L12 PdCu3 (Pm-3m), -0.8% biaxial strain in the (001) plane; DFT (PBEsol); calculated band gap 0.00 eV [lab value: unstrained PdCu3 (Fm-3m): band gap 0 eV (a metal, no gap)]
Cs2AgBiCl6 double perovskite (Fm-3m); HSE06@PBE; calculated band gap 2.86 eV [lab value: band gap 2.8 eV (indirect)]